Simulation summary

When Y$_{3}$HfZr$_{2}$P$_{6}$ (C2/m) is calculated with GGA-PBEsol, the V/N is 19.6 Å3/atom. When Ni2MnCu (C2/c) is calculated with MVS (remark: not the ground state), the N(E) within ~0.4 eV of E$_{F}$ is 0.741 states/eV per atom, the spin polarization near the Fermi level is -59.02 % and the largest on-site spin moment is 3.660 Bohr magnetons. We ran r2SCAN meta-GGA on CsPbSe$_{3}$ (P$\bar{1}$) and found that its heat of formation is -0.67 eV per atom. We ran rMS-RPBEl on TaZnGaSi (I$\bar{4}$m2) and found that its V/N is 14.9 Å3/atom. We ran r2SCAN+rVV10 on B$_{4}$P$_{3}$N (Imm2) ((010) in-plane biaxial strain of +2%) and found that its ΔE vs. the undeformed cell is 20.91 meV/atom and its mean in-plane stress (negative in compression) is 10.85 GPa. When ordered Sc$_{3}$Ta$_{0.5}$Nb$_{0.5}$O (Fm$\bar{3}$m) is calculated with r2SCAN+rVV10, the N(E) within ~0.4 eV of E$_{F}$ is 1.067 states/eV per atom. When Zr$_{3}$Te$_{3}$SSe$_{2}$ (Cm) is calculated with r2SCAN+rVV10, the mean S–neighbor distance (3 nearest neighbors) is 2.568 Å and the mean Te–neighbor distance (3 nearest neighbors) is 2.905 Å. When MgAl$_{2}$GeN$_{4}$ (I$\bar{4}$2m) ((100) in-plane biaxial strain of -1.5%) is calculated with AM05, the ΔE vs. the undeformed cell is 4.139 meV/atom and the mean in-plane stress (negative in compression) is -3.956 GPa.